Calculated properties

At the G0W0@ωB97X-D3(BJ)//ωB97X-D3(BJ) level, gaseous SiH3(NHMe) (name: (methylamino)silane) shows a binding energy of occupied level 7, counted from the highest, with levels of like energy grouped of 18.3 eV.
According to r2SCAN with a full core hole, an O atom (of a hydroxyl; neighbours Zn at 1.96 Å (which has 4 O), Zn at 1.96 Å (4 O), Zn at 2.19 Å (5 O); H at 0.978 Å; 0.98 Å from the defect) at interstitial H (charge +1; as a hydroxyl; nearest metals Zn at 2.4 Å, Zn at 2.5 Å, Zn at 2.5 Å, In at 2.6 Å and In at 3.0 Å) in amorphous 2:1:2 indium-gallium-zinc oxide (remark: such values missed their lab check; a learned potential made the glass; includes a lasting rearrangement of the glass) has an O K-edge absorption onset shift relative to the same atom without the defect of 1.78 eV and an O K-edge XANES centroid shift (same atom, with defect minus without) of 1.00 eV.
According to rev-vdW-DF2, an ordered monolayer of the carboxylic acid C13H26O2 (R-COOH → RCOO* + H*, R = dodecyl, H* on a surface anion) on bare tetragonal SrTiO3(001), TiO2-ended (packing density 3.3 molecules/nm², 1 per supercell) (remark: not checked against measurements) has a reaction energy per molecule relative to the uncoated surface and gas-phase molecules (negative = favorable) of -3.10 eV and a reaction energy per unit area relative to the uncoated surface and gas-phase molecules (negative = favorable) of -10.2 eV/nm².
According to DD-r2SCAN, the (Ga_Ge + C_Ge) complex in diamond-cubic germanium (space group Fd-3m, cubic) (most stable geometry for each charge state) has a minimum eigenvalue of the elastic dipole tensor P(q = -1), electron chemical potential at the VBM (positive for a defect that expands the host) of -12.4 eV, a middle principal elastic dipole moment at charge -1, Fermi level at VBM (sign convention: positive expands the crystal) of -12.4 eV and a largest principal value of the elastic dipole tensor in charge state -1 with the Fermi level at the VBM (positive for lattice expansion) of -12.1 eV.
According to PBEsol on r2SCAN geometries, In on Hf's site in HfC (space group Fm-3m) (rich limits set by the pure elements or spontaneous vacancies, ignoring other compounds) (remark: not checked against measurements) has a solution energy of In under Hf-rich conditions, relative to bulk In of 5.58 eV and a solution energy of In under C-rich conditions, relative to bulk In of 4.36 eV.
At the DD-r2SCAN level, C on O's site next to C on O's site in HfZrO4 (space group Pc) (an ordered alloy, in its lowest form at each charge) (remark: not checked against measurements) shows a relaxation volume for q = -2, E_F at the VBM of 7.1 Å3, a relaxation volume for q = -2, E_F at the CBM of 2.8 Å3, a dE_f/dε_∥ ((001) biaxial strain, tension positive, charge state -2, E_F = E_VBM) of -26 meV/% and a formation energy change per unit tensile strain under [100] uniaxial stress, q = -2, E_F at the valence band maximum of -47 meV/%.
According to LAK on r2SCAN geometries, an In atom (bonded to 6 O; to 5 O without the defect; 3.53 Å from the defect) at an O vacancy (charge 0; the missing O was bonded to 3 In and 1 Zn; nearest metals In at 1.8 Å, In at 2.0 Å, Zn at 2.5 Å, In at 2.7 Å and In at 3.5 Å) in amorphous InZnO_x (In/Zn = 1/3) (remark: such values missed their lab check, which had only other elements; a learned potential made the glass; it may ionize in a larger cell) has a ¹¹⁵In quadrupolar coupling constant C_Q of -214 MHz.
At the r2SCAN-D4/SMD//B3LYP-D4 level, the Si–N scission of a water-solvated silicon nitride cluster (Si(NHSiH3)(OH)2-NHSiH3) by H3PO4 in combination with the H3O⁺ cation (3 additional explicit water molecules, 1 M preassociated etchant, associative pathway) (remark: this method missed its lab check; the change with temperature is unreliable; ωB97M-V's Si-N barriers are far below those from measured etch rates) shows a base-10 logarithm of the per-bond Eyring rate in s⁻¹ at 80 °C and a pre-associated etchant concentration of 1 mol L⁻¹ of 6.8 and a base-10 logarithm of the per-bond Eyring rate in s⁻¹ at 160 °C and a pre-associated etchant concentration of 1 mol L⁻¹ of 5.8.
At the PBE0-D3(BJ)/SMD//B3LYP-D4 with no outer waters level, the aqueous conversion of [Mg(C4H5O6)(H2O)5]⁺ (octahedral, singlet, ligand bound by 1 carboxyl O, protonated at alcohol O ×2 and carboxyl O) to [Mg(C4H5O6)(H2O)3]⁺ (octahedral, singlet, ligand bound by 1 alcohol OH and 2 carboxyl O, protonated at alcohol O, carboxyl O and coordinated alcohol O) (balanced by liquid water; ligand, in any protonation state: L-tartrate) (remark: not checked against measurements) shows a Gibbs energy change under standard-state conditions at 25 °C of 1.2 kJ/mol.
At the HSE06 on r2SCAN geometries level, interstitial Co in OH-containing a-SiO2 at one OH group per six Si (charge state 0, averaged over the lowest-energy site in each cell) (remark: not checked against measurements; the glass is a bond-switching model) shows an insertion energy relative to an isolated Co atom of -1.91 eV.
At the rev-vdW-DF2 level, the band of the antisymmetric B-F stretch of F bonded to B (one mode per cell) at the reacting site before the step F* + BF2* → BF3 (earlier: BF3 dissociates at its bond to F) on bare rhodium (111) substrate (in-plane cell area of 1.0 nm²) shows an average bond length for the stretching mode of 1.353 Å.
According to r2SCAN on r2SCAN+rVV10 geometries, intact adsorbed iPrOH on hydroxylated w-ZnO(0001) with a bridging OH coverage of 5.6 nm⁻² (coverage 0.92 × 10¹⁴ cm⁻²) (remark: the slab has an unscreened polarization field; at best metastable, as a reacted form is lower; a bond of the surface opens) has a ΔE_vac relative to the adsorbate-free surface of 0.39 eV.
According to r2SCAN+rVV10, the band of the antisymmetric N-H stretch of hydrogen-bonded NH2 bonded to Hf and Si (one mode per cell) at the reacting site after the step N-HfCl3* + N2H4 → N-HfCl2(NHNH2)* + HCl (earlier: HfCl4 binds at N-H and loses Cl as HCl) on β-Si3N4(0001) surface terminated with 6.0 NH2 and 6.0 NH per nm² (in-plane cell area of 1.5 nm²) (remark: such values missed their lab check in r2SCAN+rVV10; the product may have lower forms) has a harmonic frequency of 3490 cm-1 and a harmonic frequency with H replaced by D of 2561 cm-1.
At the PBEsol at r2SCAN's lattice level, the (Si_La + N_O) complex in A-type lanthanum(III) oxide (charge +2, at a 4-fold site of O, C1 symmetry, local vibrational mode: the 3rd highest of 5) (remark: its lab check passed, but had no case like this) shows a harmonic vibrational frequency of 774 cm-1.
According to LAK on r2SCAN geometries, an O atom (bonded to 2 Ga and 2 Zn; to 1 Ga and 2 Zn without the defect; 3.28 Å from the defect) at interstitial H (charge +1; as a hydroxyl; nearest metals Ga at 2.4 Å, Ga at 2.4 Å, Ga at 2.6 Å, Zn at 2.7 Å and Zn at 3.1 Å) in amorphous GaZnO_x (Ga/Zn = 5/1) (remark: such values missed their lab check; a learned potential made the glass) has a ¹⁷O QCC (C_Q) of 2.19 MHz.
At the PBEsol on r2SCAN geometries level, the point defect La_Ti in titanium mononitride (TiN) (space group Fm-3m, cubic) (rich limits from the elemental reference phases or the onset of spontaneous vacancy formation, neglecting secondary compound phases) (remark: not checked against measurements) shows a solution energy of La under Ti-rich conditions, relative to bulk La of 3.92 eV and a solution energy of La under N-rich conditions, relative to bulk La of 1.38 eV.
At the DD-r2SCAN level, C on O's site next to La on Hf's site in monoclinic HfO2 (space group P21/c) (on the O site with 3 Hf neighbours at a mean 2.08 Å, net spin 1 μB at charge +2 and 2 μB at charge +1, in a metastable form at charge +2) (remark: it has rearranged away from the named sites; one charge is never the lowest (negative U); such values missed their lab check) shows a vertical transition energy for radiative electron capture, initial charge state +2 of 2.34 eV and an E_opt (vertical), electron photoionization to the conduction band from charge +1 of 5.30 eV.
At the rev-vdW-DF2 level, the reaction CuI* + H* → Cu* + HI* on Al-terminated θ-CuAl2(001) precovered with 19.2 H per nm² (1.46 nm² cell) (remark: this method missed its lab check on clean surfaces' barriers; the layer rearranges into a higher form than its reference, and a lower one may exist; the path's real top is probably higher; only an estimate, as no saddle converged; the clean surface's value is doubtful) shows a transition-state destabilisation relative to the clean surface, both energies referenced to the gas (positive = less stable) of -0.20 eV.
At the r²SCAN level, C trapped at a vacancy of W in WSi2 (space group I4/mmm) (C next to 5 Si) (remark: not checked against measurements) shows a ZPE-uncorrected E_bind(C_i–vacancy) with attraction taken as positive of 1.97 eV and an E_bind(C_i–vacancy) incl. ZPE (attraction positive) of 1.98 eV.
At the r²SCAN level, Al3Ir (space group P63/mmc, hexagonal) (remark: not checked against measurements) shows a bulk Sharvin conductance per unit area in the [10-10] direction at 300 K of 0.234 ×10¹⁵ S/m².
At the r2SCAN+rVV10 level, one C atom on free-standing graphene with a divacancy whose 4 rim atoms are replaced by N and O in turn (landing-site geometry) shows a perpendicular distance to the sheet mid-plane of 1.43 Å, a net atomic charge of C from Bader analysis of 0.53 e, a local magnetic moment of C (PAW sphere) of 0.50 μB, a shortest distance between the guest C and the N atoms of the sheet of 1.31 Å, a maximum atomic displacement in the sheet of 0.64 Å and a M_tot (spin) of 2 μB.
According to HSE, the polar Pca2₁ phase of HfO2 with 6.25 cat.% Y and H on 3.12% of anion sites (0 GPa, Hf30Y2O62H2 quasirandom supercell, single configuration) (remark: not checked against measurements) has a calculated E_g (counting any defect levels) of 5.98 eV.
At the r2SCAN+rVV10 level, a Hf atom (bonded to 4 O, and to Ru of the surface) of intact adsorbed Hf(OtBu)4 on bare Ru(0001) slab (coverage 0.63 × 10¹⁴ cm⁻²) shows a shortest Hf-O bond distance of 1.94 Å, a distance from Hf to its farthest bonded O neighbor of 2.17 Å, a Hf–Ru(surf) bond length of 2.59 Å and a height h above the top non-H atom of the adsorbate-free slab of 2.4 Å.
At the r2SCAN+rVV10 level, a single Ni adatom on Cu(110) (remark: this method missed its lab check on barriers) shows a ΔE_hop, easy direction of 0.325 eV, an E_d (hopping, second easiest direction) of 1.477 eV and an adatom–substrate atom exchange barrier of 0.344 eV.
At the r2SCAN ΔSCF level, the (O_i + C_i) complex in 4H-silicon carbide (space group P63mc, hexagonal) (4H polytype, charge -2, on the C site with 4 Si at 1.88 to 1.90 Å, atom: Si with 1 O at 1.86 Å and 5 C at 1.86 to 2.36 Å, 1.9 Å from the defect) (remark: such values missed their lab check; the frozen core may make Si's shifts 10 to 20% too large) shows a ΔE_B(Si 2p) relative to the same site in the perfect lattice of -1.03 eV, a Si 2p core-level binding energy shift relative to the average over Si sites in the perfect crystal of -1.01 eV, a Si 2p initial-state CLS vs. the equivalent site in defect-free bulk of -0.93 eV and a final-state term of the Si 2p CLS (referenced to the equivalent site in the defect-free bulk) of -0.10 eV.
According to r2SCAN+rVV10, the band of the O-H stretch of hydrogen-bonded OH bonded to Mo (one mode per cell) at the reacting site after the step O-MoOCl3* + H2O → O-MoOCl2(OH)* + HCl (earlier: MoOCl4 binds at O-H and loses Cl as HCl) on (101) surface of α-cristobalite SiO2 with 4.9 Q³ silanols/nm² (in-plane cell area of 1.6 nm²) (remark: the product may have lower forms) has an average bond length for the stretching mode of 0.996 Å, a Cartesian interatomic force constant along the bond of 33.9 eV/Å² and a H-bond length d(H···O) of 1.67 Å.
According to r2SCAN molecular dynamics, one impact of a neutral 25 eV Ar atom on partially Br-substituted H–Si(111), one H per top Si atom before 7.8 H→Br exchanges per nm² (0° incidence (along the normal), aimed 0.1 Å from the top Si atom, passing an Br 2.2 Å above the top at 0.10 Å and an Si at the top at 0.10 Å, slab temperature 0 K) (remark: one trajectory, not a mean) has a kinetic energy of the retained atoms at the end of the 468 fs run of 2.52 eV, an end-of-run PE gain (after 468 fs) of 9.21 eV and an energy dissipated by the damping representing the surrounding solid by the end of the 468 fs run of 8.61 eV.
At the r2SCAN with HSE06 band edges level, the point defect B_P in GaAl3P4 (space group P-43m, cubic) (ordered phase of the alloy, optimal growth conditions for incorporation, chemical potentials of -0.2 eV (B) and -1.05 eV (P) relative to their elemental references) (remark: not checked against measurements) shows a ΔE_f(q = +1) with the Fermi energy at the VBM of 3.28 eV, a ΔE_f(q = 0) with the Fermi energy at the VBM of 3.35 eV and a ΔE_f(q = -2) with the Fermi energy at the VBM of 5.29 eV.
At the ωB97X-D3(BJ) level, the metathesis reaction PtHF5 + SiH4 → PtH2F4 + SiH3F in the gas phase shows a r(Pt–H) for the bond formed in the first product of 2.15 Å, a MBO(Pt–H) for the new bond in the first product of 0.00, a q_Pt (Hirshfeld, product 1) of 0.69 e, a newly formed Si–F bond distance in product 2 of 1.61 Å, a Mayer bond order (MBO) of the newly formed Si–F bond in the second product of 1.06 and a Hirshfeld atomic charge of Si in the second reaction product of 0.43 e.
According to r²SCAN, an O atom (bonded to 3 In; 3.72 Å from the defect) at an O vacancy holding one H (charge +1; as H on metal; the missing O was bonded to 3 In and 1 Ga; nearest metals In at 2.2 Å, In at 2.2 Å, In at 2.2 Å, Ga at 2.3 Å and Ga at 4.0 Å) in amorphous InGaO_x (In/Ga = 2/1) (remark: not checked against measurements; a learned potential made the glass; without the cell's charged background, about 0.2 eV higher per unit of positive charge; with the core hole its sign may differ) has an O 1s binding energy shift in the initial-state approximation, relative to the O mean in the pristine film of -0.69 eV and an O 1s BE shift (initial state only, same atom, defective minus pristine) of 0.05 eV.
At the r²SCAN level, interstitial Os diffusion in dimolybdenum nitride (Mo2N) (space group I41/amd, tetragonal) shows a q_Bader(Os) at the transition state of -0.41 e, a μ(Os) at the transition state of 0 μB, a transition-state relaxation volume of 22.2 Å3, a nearest osmium-nitrogen distance at the transition state of 2.06 Å and a nearest osmium-molybdenum distance at the transition state of 2.26 Å.
At the r2SCAN+rVV10 level, Pca2₁ Hf0.25Zr0.75O2 with 12.5% Sc on cation sites, compensated by vacancies on 3.12% of O sites (no applied stress, Zr21Hf7Sc4O62 quasirandom supercell (one configuration), homogeneous reversal via polar-spacer layer interchange) shows a transition-state volume per cation of 33.68 Å3 and a calculated E_g (at the transition state) of 4.23 eV.